First-principles data

Crystal; System; Functional; Remark; Result
freestanding Hf0.5Zr0.5O2 membrane with (011) faces and 12 cation layers, derived from the polar oIII polymorph (Pca2_1); polarized along c, alternating planes of hafnium and zirconium, F⁻ attached to the positive face and fluorine substituted for oxygen on the negative face, 1 of each per 37 Å²; r2SCAN+rVV10; not checked against measurements; "separation of cation layers 1 and 2 (layer 1 at the face with positive polarization charge) 1.394 Å; separation of cation layers 2 and 3 (layer 1 at the face with positive polarization charge) 1.975 Å; separation of cation layers 3 and 4 (layer 1 at the face with positive polarization charge) 1.729 Å; separation of cation layers 4 and 5 (layer 1 at the face with positive polarization charge) 1.825 Å; separation of cation layers 5 and 6 (layer 1 at the face with positive polarization charge) 1.762 Å; separation of cation layers 6 and 7 (layer 1 at the face with positive polarization charge) 1.803 Å"
freestanding HfO2 membrane with (011) faces and 6 cation layers, derived from the polar oIII polymorph (Pca2_1); c-axis polarization, 1×2 surface periodicity, positive face gaining and negative face losing 1 O²⁻ per 74 Å²; r2SCAN+rVV10; not checked against measurements; "separation of cation layers 1 and 2 (layer 1 at the face with positive polarization charge) 1.473 Å; separation of cation layers 2 and 3 (layer 1 at the face with positive polarization charge) 1.904 Å; separation of cation layers 3 and 4 (layer 1 at the face with positive polarization charge) 1.723 Å; separation of cation layers 4 and 5 (layer 1 at the face with positive polarization charge) 1.866 Å; separation of cation layers 5 and 6 (layer 1 at the face with positive polarization charge) 1.590 Å"